[one-shot HSE06 on r2SCAN+rVV10 orbitals and geometries] a free-standing (111) film of 5 cation layers cut from non-polar orthorhombic (Pbcn) HfO2, indexed on a 4.9 × 5.7 × 5.2 Å cell, with 2 H2O taken up on each face per 48 Å² cell (remark: not checked against measurements; it may have no barrier to the lower form; only metastable): excess energy over the bulk monoclinic (P21/c) polymorph and free H₂O molecules at 0 K = 139.3 meV per cation